First-principles data

* Mo$_{3}$As$_{2}$P (space group P$\bar{6}$2c): hybrid DFT (HSE06) polycrystalline longitudinal sound velocity 6.895 km/s, shear sound speed (polycrystalline) 3.994 km/s, θ$_{D}$ from elastic constants 532.7 K
* ordered FrRb$_{3}$Te$_{0.5}$Se$_{1.5}$ (space group Fmm2): DFT-PBEsol polycrystalline longitudinal sound velocity 2.324 km/s, shear sound speed (polycrystalline) 1.187 km/s, θ$_{D}$ from elastic constants 110.3 K
* Mg$_{2}$Hg$_{4}$Se$_{3}$S$_{3}$ (space group P1): DFT-PBEsol (remark: doubtful: it relaxed to a cell whose proportions differ from the given one's by over 8%) polycrystalline longitudinal sound velocity 3.428 km/s, shear sound speed (polycrystalline) 1.553 km/s, θ$_{D}$ from elastic constants 175.9 K
* NbMo (space group Cmm2): DFT-PBEsol polycrystalline longitudinal sound velocity 5.915 km/s, shear sound speed (polycrystalline) 2.895 km/s, θ$_{D}$ from elastic constants 381.8 K; vs observed: Nb0.5Mo0.5 (alloy, bcc, Im-3m): Debye temperature 380 K (calorimetric)
* CrMoNi$_{8}$ intermetallic (space group P4/m): DFT-PBEsol polycrystalline longitudinal sound velocity 6.486 km/s, shear sound speed (polycrystalline) 3.405 km/s, θ$_{D}$ from elastic constants 512.5 K
* Zn$_{4}$PbGeO$_{8}$ (space group F$\bar{4}$3m): PET-MAD-S 1.6 (machine-learned potential) polycrystalline longitudinal sound velocity 5.634 km/s, shear sound speed (polycrystalline) 2.543 km/s, θ$_{D}$ from elastic constants 380.6 K
* half-Heusler TiIrAs: PET-OMAD-S (machine-learned potential) polycrystalline longitudinal sound velocity 4.617 km/s, shear sound speed (polycrystalline) 2.182 km/s, θ$_{D}$ from elastic constants 284.6 K
* TaAg$_{2}$ intermetallic (space group Cmcm): DFT-PBEsol polycrystalline longitudinal sound velocity 4.204 km/s, shear sound speed (polycrystalline) 1.988 km/s, θ$_{D}$ from elastic constants 259.9 K
* ruthenium aluminum germanide Ru$_{4}$AlGe$_{3}$ (space group Im$\bar{3}$m): DFT (r2SCAN) polycrystalline longitudinal sound velocity 5.942 km/s, shear sound speed (polycrystalline) 2.976 km/s, θ$_{D}$ from elastic constants 418.0 K
* Ta2MoPd (space group Fm-3m): PET-OMat-S (machine-learned potential) polycrystalline longitudinal sound velocity 4.437 km/s, shear sound speed (polycrystalline) 1.911 km/s, θ$_{D}$ from elastic constants 250.9 K
* ZnNiCu (space group Imma): DFT-PBEsol polycrystalline longitudinal sound velocity 5.029 km/s, shear sound speed (polycrystalline) 2.367 km/s, θ$_{D}$ from elastic constants 344.6 K
* GeSi$_{11}$ (space group Pmm2): GFN1-xTB (tight binding) polycrystalline longitudinal sound velocity 7.770 km/s, shear sound speed (polycrystalline) 4.376 km/s, θ$_{D}$ from elastic constants 515.9 K
* CsKLi4LaAcAs4 (space group Cm): DFT-PBEsol polycrystalline longitudinal sound velocity 3.627 km/s, shear sound speed (polycrystalline) 2.203 km/s, θ$_{D}$ from elastic constants 244.2 K
* Al6CuNi5 (space group Immm): DFT (r2SCAN) polycrystalline longitudinal sound velocity 6.931 km/s, shear sound speed (polycrystalline) 3.946 km/s, θ$_{D}$ from elastic constants 542.9 K
* BAl2As2Sb (space group Pm): DFT-PBEsol polycrystalline longitudinal sound velocity 5.710 km/s, shear sound speed (polycrystalline) 3.312 km/s, θ$_{D}$ from elastic constants 395.3 K
* Hf$_{5}$InPt$_{4}$ intermetallic (space group C2/m): DFT (r2SCAN) polycrystalline longitudinal sound velocity 3.681 km/s, shear sound speed (polycrystalline) 1.655 km/s, θ$_{D}$ from elastic constants 201.2 K
* MnNbPt$_{2}$ intermetallic (space group P4/mmm): DFT-PBEsol polycrystalline longitudinal sound velocity 5.301 km/s, shear sound speed (polycrystalline) 3.016 km/s, θ$_{D}$ from elastic constants 408.2 K
* ScIrSn intermetallic (space group F$\bar{4}$3m): PET-OMAD-S (machine-learned potential) polycrystalline longitudinal sound velocity 4.070 km/s, shear sound speed (polycrystalline) 1.680 km/s, θ$_{D}$ from elastic constants 205.9 K
* ordered Sn$_{0.1}$Si$_{0.5}$Ge$_{0.4}$ (space group Imm2): DFT-PBEsol polycrystalline longitudinal sound velocity 5.961 km/s, shear sound speed (polycrystalline) 3.570 km/s, θ$_{D}$ from elastic constants 417.7 K
* Al$_{2}$GaBAs$_{4}$ (space group Pmm2): PBEsol+D4 polycrystalline longitudinal sound velocity 5.750 km/s, shear sound speed (polycrystalline) 3.312 km/s, θ$_{D}$ from elastic constants 404.3 K
* Ca2MgCo2 (space group Immm): DFT-PBEsol polycrystalline longitudinal sound velocity 4.792 km/s, shear sound speed (polycrystalline) 2.444 km/s, θ$_{D}$ from elastic constants 301.0 K
* CdRhPdZn (space group F-43m): PET-MAD-S 1.6 (machine-learned potential) polycrystalline longitudinal sound velocity 4.439 km/s, shear sound speed (polycrystalline) 2.171 km/s, θ$_{D}$ from elastic constants 293.9 K
* Zr$_{4}$Ta$_{4}$AgAu$_{3}$ intermetallic (space group I4mm): DFT-PBEsol polycrystalline longitudinal sound velocity 4.256 km/s, shear sound speed (polycrystalline) 2.127 km/s, θ$_{D}$ from elastic constants 267.9 K
* In$_{4}$BAsP$_{2}$Sb$_{2}$ (space group Cm): PET-MAD-S 1.6+D3(BJ) (machine-learned potential) polycrystalline longitudinal sound velocity 4.370 km/s, shear sound speed (polycrystalline) 2.393 km/s, θ$_{D}$ from elastic constants 269.5 K
* ordered La$_{3}$GeSe$_{1.5}$S$_{0.5}$ (space group C2): DFT-PBEsol polycrystalline longitudinal sound velocity 4.448 km/s, shear sound speed (polycrystalline) 2.513 km/s, θ$_{D}$ from elastic constants 275.1 K
* ordered Hg$_{0.25}$Mg$_{0.75}$Te$_{0.75}$Se$_{0.25}$ (space group Pm): DFT-PBEsol polycrystalline longitudinal sound velocity 3.417 km/s, shear sound speed (polycrystalline) 1.627 km/s, θ$_{D}$ from elastic constants 171.8 K
* cubic CdTe: PET-OMAD-S (machine-learned potential) polycrystalline longitudinal sound velocity 3.183 km/s, shear sound speed (polycrystalline) 1.528 km/s, θ$_{D}$ from elastic constants 157.5 K; vs observed: longitudinal speed of sound 3.08 km/s, transverse speed of sound 1.7 km/s (zincblende, 300 K), Debye temperature 158 K
* strontium gold phosphide Sr$_{2}$AuP (space group Fm$\bar{3}$m): PET-OMAD-S (machine-learned potential) polycrystalline longitudinal sound velocity 3.655 km/s, shear sound speed (polycrystalline) 2.101 km/s, θ$_{D}$ from elastic constants 236.6 K
* Zn6In2N (space group Fm-3m): PET-OMat-S (machine-learned potential) polycrystalline longitudinal sound velocity 3.109 km/s, shear sound speed (polycrystalline) 0.975 km/s, θ$_{D}$ from elastic constants 129.9 K
* ZrV$_{4}$W intermetallic (space group F$\bar{4}$3m): MACE-MPA-0 (machine-learned potential) polycrystalline longitudinal sound velocity 5.631 km/s, shear sound speed (polycrystalline) 2.648 km/s, θ$_{D}$ from elastic constants 357.5 K
* Sc$_{2}$GeTe (space group R$\bar{3}$m): DFT-PBEsol polycrystalline longitudinal sound velocity 4.916 km/s, shear sound speed (polycrystalline) 2.794 km/s, θ$_{D}$ from elastic constants 327.9 K
* La2Ir2Zn (space group Immm): DFT-PBEsol polycrystalline longitudinal sound velocity 3.555 km/s, shear sound speed (polycrystalline) 1.399 km/s, θ$_{D}$ from elastic constants 170.2 K